Calculated properties

1. free-standing Hf0.5Zr0.5O2 slab (parent phase: tetragonal P42/nmc, orientation: (001), cation layers: 6), indices in the a, b, c = 3.6, 3.6, 5.2 Å setting, Hf/Zr alternating plane by plane, after adsorption of 4 H2O per side per 26 Å² cell: HSE06 on r2SCAN+rVV10 geometries (remark: the same calculation in r2SCAN+rVV10 missed its lab check; the bare film is only metastable; it may have no barrier to the lower form; only metastable) reaction energy per H2O taken up by the bare film (negative if exothermic) -0.709 eV
2. free-standing HfO2 slab (parent phase: tetragonal P42/nmc, orientation: (101), cation layers: 5), H2O adsorbed on both surfaces at 4 per 45 Å² each, indexed to lattice parameters 3.6, 3.6 and 5.2 Å: one-shot HSE06 on r2SCAN+rVV10 orbitals and geometries (remark: the same calculation in r2SCAN+rVV10 missed its lab check; the bare film is only metastable; it may have no barrier to the lower form; only metastable) reaction energy per H2O taken up by the bare film (negative if exothermic) -1.039 eV
3. unsupported 6-cation-layer (100) slab cleaved from ferroelectric o-ZrO2 (Pca21), c as the polar axis, uptake of 2 NH3 per surface in a 26 Å² cell: r2SCAN on r2SCAN+rVV10 geometries (remark: not checked against measurements; the bare film is only metastable) reaction energy per NH3 taken up by the bare film (negative if exothermic) -0.822 eV